{"compound": "amorphous InGaZnO4 quenched at 270 K/ps", "system": "O atom (bonded to 2 In and 1 Ga; 3.77 Å from the defect) at an O vacancy (charge 0; the missing O was bonded to 1 In and 2 Zn; nearest metals Zn at 1.7 Å, Zn at 1.7 Å, In at 2.5 Å, Ga at 3.6 Å and Zn at 3.6 Å)", "method": "r2SCAN", "remark": "not checked against measurements; a learned potential made the glass; with the core hole its sign may differ", "O 1s binding energy shift in the initial-state approximation, relative to the O mean in the pristine film [eV]": -0.18, "initial-state oxygen 1s core-electron binding energy minus that of the same atom without the defect [eV]": 0.18}